[r2SCAN meta-GGA] Cr4Mn2Ga3N3 (C2/c): electrons per atom (filled shells, Cr 3d) = 4.8, band centre from the Fermi level (filled shells, Cr 3d) = -2.83 eV, electrons per atom (filled shells, Mn 3d) = 5.5, band centre from the Fermi level (filled shells, Mn 3d) = -3.29 eV, electrons per atom (filled shells, Ga 4s) = 1.1, band centre from the Fermi level (filled shells, Ga 4s) = -6.93 eV